DFT results

* CaPt3O7 in R-3: r²SCAN formation energy per atom -1.08 eV/atom
* NbV4B6 in Cmmm: r²SCAN formation energy per atom -0.87 eV/atom
* TlBi3 in R-3m: r2SCAN+rVV10 formation energy per atom 0.10 eV/atom
* BiSnTe in P-3m1: r2SCAN+rVV10 formation energy per atom -0.14 eV/atom
* Ca2AgSc2Ge2O8(AsO4) in I4_1/acd: r²SCAN formation energy per atom -2.54 eV/atom
* Tb2Al in I4/mcm: GGA-PBEsol formation energy per atom -0.19 eV/atom
* Tl4CaO3 in Cc: r²SCAN formation energy per atom -1.14 eV/atom
* ScW2C3 in P-6m2: GGA-PBEsol formation energy per atom -0.35 eV/atom
* CaAl2Si2-type BaCd2As2 in P-3m1: r2SCAN+rVV10 formation energy per atom -0.80 eV/atom
* Ba5Bi4 in Cmce, no spin: r2SCAN+rVV10 formation energy per atom -1.19 eV/atom
* MoO3 in I23: r²SCAN formation energy per atom -2.07 eV/atom; vs expt.: MoO3 (orthorhombic, Pnma): formation enthalpy -745.17 kJ/mol (298.15 K, combustion calorimetry)
* Sc2ZrN3 in Immm: r²SCAN formation energy per atom -2.15 eV/atom
* AgPa3N4SeS in R3m: HSE formation energy per atom -1.71 eV/atom
* zircon-type scandium phosphate in I4_1/amd: r²SCAN formation energy per atom -3.17 eV/atom
* AgHg3Ti3NbO12 in R3: r2SCANh formation energy per atom -2.09 eV/atom
* CuBe2 in Fd-3m: r2SCAN+rVV10 formation energy per atom -0.14 eV/atom
* GaSiAsSe in P-3m1: vdW-DF3-opt2 formation energy per atom -0.30 eV/atom
* WMn2 in P6_3/mmc: r²SCAN formation energy per atom 0.10 eV/atom
* NH4CuSO3 in R-3: r2SCAN+U formation energy per atom -0.86 eV/atom
* LaGdFe2O6 in Pm: r²SCAN formation energy per atom -2.64 eV/atom
* K14TlY10Sc5S30 in C2/m: r²SCAN formation energy per atom -2.10 eV/atom
* Ba4Zr(PO4)4 in R-3m: r²SCAN formation energy per atom -3.08 eV/atom
* ZrNb12N in I4/mmm: r²SCAN formation energy per atom -0.26 eV/atom
* Pb3SeS2 in I4/mmm: r²SCAN formation energy per atom -0.66 eV/atom